## tetragonal Ag₅SrY₄ (P4/mmm)
PET-OMat-S (machine-learned potential) results
bulk elastic modulus: 54 GPa

## rhombohedral FeHf₂Mn₃ (R3̄m)
PET-OMat-S (machine-learned potential) results
formation energy per atom: -0.30 eV per atom